Calculated properties

Compound, Case, Theory, Remark, Energy position of peak 5 of 5 in the O K-edge X-ray absorption near-edge structure [eV]
amorphous In-Ga-Zn oxide (In:Ga:Zn = 3:2:1), "O atom (neighbours Ga at 1.92 Å (which has 5 O), In at 2.09 Å (5 O), In at 2.16 Å (6 O), In at 2.47 Å (5 O); 3.69 Å from the defect) at an O vacancy (charge +2; the missing O was bonded to 2 In and 2 Ga; nearest metals In at 2.2 Å, Ga at 2.2 Å, Ga at 2.3 Å, In at 2.4 Å and In at 3.0 Å), 1 eV broadening, energy scale calibrated to ZnO's measured peak", r²SCAN with a full core hole, such values missed their lab check; a learned potential made the glass; includes a lasting rearrangement of the glass, 546.2